According to HSE06 + SOC, holes in RbNaMgP2O7 (Cmc21) has a highest power factor normalised by the relaxation time at 300 K of 16 ×10¹⁰ W/(m K² s), a highest power factor normalised by the relaxation time at 600 K of 19 ×10¹⁰ W/(m K² s) and a highest power factor normalised by the relaxation time at 900 K of 21 ×10¹⁰ W/(m K² s).
At the r²SCAN + SOC level, electron transport in TlNaCs₂F₆ (#225) shows a highest power factor normalised by the relaxation time at 300 K of 3.5 ×10¹⁰ W/(m K² s), a highest power factor normalised by the relaxation time at 600 K of 9.1 ×10¹⁰ W/(m K² s) and a highest power factor normalised by the relaxation time at 900 K of 15 ×10¹⁰ W/(m K² s).
At the HSE06 + SOC level, p-type carriers in ZnLiSb (#216) shows a maximum PF/τ at 600 K with a Seebeck coefficient of at least 100 μV/K in magnitude of 14 ×10¹⁰ W/(m K² s) and a maximum PF/τ at 900 K with a Seebeck coefficient of at least 100 μV/K in magnitude of 30 ×10¹⁰ W/(m K² s).
At the HSE06 + SOC level, electrons in CsGaS2-mC16 (C2/c) shows a highest power factor normalised by the relaxation time at 300 K of 20 ×10¹⁰ W/(m K² s), a highest power factor normalised by the relaxation time at 600 K of 44 ×10¹⁰ W/(m K² s) and a highest power factor normalised by the relaxation time at 900 K of 61 ×10¹⁰ W/(m K² s).
At the HSE06 + SOC level, electron transport in MgBaO₂ (#152) shows a highest power factor normalised by the relaxation time at 300 K of 2.7 ×10¹⁰ W/(m K² s), a highest power factor normalised by the relaxation time at 600 K of 7.4 ×10¹⁰ W/(m K² s) and a highest power factor normalised by the relaxation time at 900 K of 13 ×10¹⁰ W/(m K² s).
According to r²SCAN + SOC, holes in GeS (P21/m) (remark: The undoped crystal's own electrons and holes change the coefficient by 10 μV/K or more up to 10¹⁹ per cm³ at 600 K and up to 10¹⁹ at 900 K, and the second set's often at heavier doping and lower temperature too. Those values hang on the gap, and on giving electrons and holes the same relaxation time. r2SCAN usually makes a gap too narrow. HSE06 gives these bands a gap of 0.47 eV) has a maximum PF/τ at 300 K with a Seebeck coefficient of at least 100 μV/K in magnitude of 4.5 ×10¹⁰ W/(m K² s).
According to HSE06 + SOC, electron transport in CdCaGe (#189) has a highest power factor normalised by the relaxation time at 300 K of 37 ×10¹⁰ W/(m K² s), a highest power factor normalised by the relaxation time at 600 K of 71 ×10¹⁰ W/(m K² s) and a highest power factor normalised by the relaxation time at 900 K of 93 ×10¹⁰ W/(m K² s).
At the r²SCAN + SOC level, holes in β-K2CO3 (C2/c) (remark: The holes are so heavy that they may hop rather than move in bands, which the calculation assumes) shows a highest power factor normalised by the relaxation time at 300 K of 14 ×10¹⁰ W/(m K² s), a highest power factor normalised by the relaxation time at 600 K of 15 ×10¹⁰ W/(m K² s) and a highest power factor normalised by the relaxation time at 900 K of 12 ×10¹⁰ W/(m K² s).
At the HSE06 + SOC level, p-type carriers in ZnCdTe₂ (#8) shows a highest power factor normalised by the relaxation time at 300 K of 5.6 ×10¹⁰ W/(m K² s), a highest power factor normalised by the relaxation time at 600 K of 16 ×10¹⁰ W/(m K² s) and a highest power factor normalised by the relaxation time at 900 K of 30 ×10¹⁰ W/(m K² s).
According to r²SCAN + SOC, electron transport in GaInAsP (#160) (remark: The undoped crystal's own electrons and holes change the coefficient by 10 μV/K or more up to 10¹⁸ per cm³ at 600 K and up to 10¹⁹ at 900 K, and the second set's often at heavier doping and lower temperature too. Those values hang on the gap, and on giving electrons and holes the same relaxation time. r2SCAN usually makes a gap too narrow. HSE06 gives these bands a gap of 0.61 eV) has a highest power factor normalised by the relaxation time at 300 K of 2.0 ×10¹⁰ W/(m K² s), a highest power factor normalised by the relaxation time at 600 K of 7.7 ×10¹⁰ W/(m K² s) and a highest power factor normalised by the relaxation time at 900 K of 18 ×10¹⁰ W/(m K² s).
According to r²SCAN + SOC, p-type carriers in CsSbF₆ (#148) (remark: The holes are so heavy that they may hop rather than move in bands, which the calculation assumes) has a highest power factor normalised by the relaxation time at 300 K of 5.9 ×10¹⁰ W/(m K² s), a highest power factor normalised by the relaxation time at 600 K of 5.6 ×10¹⁰ W/(m K² s) and a highest power factor normalised by the relaxation time at 900 K of 4.9 ×10¹⁰ W/(m K² s).
At the HSE06 + SOC level, electron transport in Al₂Sr₃Ge₄ (#12) shows a maximum PF/τ at 900 K with a Seebeck coefficient of at least 100 μV/K in magnitude of 58 ×10¹⁰ W/(m K² s).
At the HSE06 + SOC level, holes in Sr5Nb4O15 (P-3m1) shows a highest power factor normalised by the relaxation time at 300 K of 9.0 ×10¹⁰ W/(m K² s), a highest power factor normalised by the relaxation time at 600 K of 21 ×10¹⁰ W/(m K² s) and a highest power factor normalised by the relaxation time at 900 K of 27 ×10¹⁰ W/(m K² s).
According to HSE06 + SOC, p-type carriers in SnIn₂ZnP₄ (#121) has a maximum PF/τ at 300 K with a Seebeck coefficient of at least 100 μV/K in magnitude of 13 ×10¹⁰ W/(m K² s).
According to HSE06 + SOC, p-type carriers in low-temperature monoclinic BiBaO₃ (#14) has a highest power factor normalised by the relaxation time at 300 K of 29 ×10¹⁰ W/(m K² s), a highest power factor normalised by the relaxation time at 600 K of 59 ×10¹⁰ W/(m K² s) and a highest power factor normalised by the relaxation time at 900 K of 80 ×10¹⁰ W/(m K² s).
At the HSE06 + SOC level, electron transport in Sn₄GeSe₅ (#79) shows a highest power factor normalised by the relaxation time at 300 K of 12 ×10¹⁰ W/(m K² s), a highest power factor normalised by the relaxation time at 600 K of 33 ×10¹⁰ W/(m K² s) and a highest power factor normalised by the relaxation time at 900 K of 61 ×10¹⁰ W/(m K² s).
According to HSE06 + SOC, electron transport in TiHfMg₂N₄ (#10) has a highest power factor normalised by the relaxation time at 300 K of 9.7 ×10¹⁰ W/(m K² s), a highest power factor normalised by the relaxation time at 600 K of 30 ×10¹⁰ W/(m K² s) and a highest power factor normalised by the relaxation time at 900 K of 55 ×10¹⁰ W/(m K² s).
At the r²SCAN + SOC level, electron transport in InAgSe₂ (#166) (remark: The undoped crystal's own electrons and holes change the coefficient by 10 μV/K or more up to 10²⁰ per cm³ at 300 K, up to 10²⁰ at 600 K and up to 10²⁰ at 900 K, and the second set's often at heavier doping and lower temperature too. Those values, of which some even have their sign reversed, hang on the overlap, and on giving electrons and holes the same relaxation time. r2SCAN can close a real gap. HSE06 gives these bands a gap of 0.15 eV) shows a highest power factor normalised by the relaxation time at 300 K of 6.4 ×10¹⁰ W/(m K² s), a highest power factor normalised by the relaxation time at 600 K of 16 ×10¹⁰ W/(m K² s) and a highest power factor normalised by the relaxation time at 900 K of 27 ×10¹⁰ W/(m K² s).
According to HSE06 + SOC, holes in KNO3 phase IV (Pnma) (remark: The holes are so heavy that they may hop rather than move in bands, which the calculation assumes) has a highest power factor normalised by the relaxation time at 300 K of 7.5 ×10¹⁰ W/(m K² s), a highest power factor normalised by the relaxation time at 600 K of 6.8 ×10¹⁰ W/(m K² s) and a highest power factor normalised by the relaxation time at 900 K of 5.2 ×10¹⁰ W/(m K² s).
At the r²SCAN + SOC level, p-type carriers in chalcopyrite GaCuSe₂ (remark: The undoped crystal's own electrons and holes change the coefficient by 10 μV/K or more up to 10¹⁸ per cm³ at 600 K and up to 10¹⁹ at 900 K, and the second set's often at heavier doping and lower temperature too. Those values, of which some even have their sign reversed, hang on the gap, and on giving electrons and holes the same relaxation time. r2SCAN usually makes a gap too narrow. HSE06 gives these bands a gap of 1.30 eV) shows a maximum PF/τ at 300 K with a Seebeck coefficient of at least 100 μV/K in magnitude of 11 ×10¹⁰ W/(m K² s).
According to r²SCAN + SOC, electron transport in TiZr₂Pb₃O₉ (#8) has a highest power factor normalised by the relaxation time at 300 K of 7.5 ×10¹⁰ W/(m K² s), a highest power factor normalised by the relaxation time at 600 K of 18 ×10¹⁰ W/(m K² s) and a highest power factor normalised by the relaxation time at 900 K of 23 ×10¹⁰ W/(m K² s).
According to r²SCAN + SOC, electrons in PdB2O4 (I-42d) (remark: The undoped crystal's own electrons and holes change the coefficient by 10 μV/K or more up to 10¹⁸ per cm³ at 900 K, and the second set's often at heavier doping and lower temperature too. Those values hang on the gap, and on giving electrons and holes the same relaxation time. r2SCAN usually makes a gap too narrow. HSE06 gives these bands a gap of 2.92 eV) has a highest power factor normalised by the relaxation time at 300 K of 5.7 ×10¹⁰ W/(m K² s), a highest power factor normalised by the relaxation time at 600 K of 13 ×10¹⁰ W/(m K² s) and a highest power factor normalised by the relaxation time at 900 K of 16 ×10¹⁰ W/(m K² s).
According to HSE06 + SOC, electron transport in In₂Mg₃Se₆ (#146) has a highest power factor normalised by the relaxation time at 300 K of 1.8 ×10¹⁰ W/(m K² s), a highest power factor normalised by the relaxation time at 600 K of 4.9 ×10¹⁰ W/(m K² s) and a highest power factor normalised by the relaxation time at 900 K of 8.6 ×10¹⁰ W/(m K² s).
According to r²SCAN + SOC, p-type carriers in Au₂SrO₄ (#88) has a highest power factor normalised by the relaxation time at 300 K of 11 ×10¹⁰ W/(m K² s), a highest power factor normalised by the relaxation time at 600 K of 20 ×10¹⁰ W/(m K² s) and a highest power factor normalised by the relaxation time at 900 K of 24 ×10¹⁰ W/(m K² s).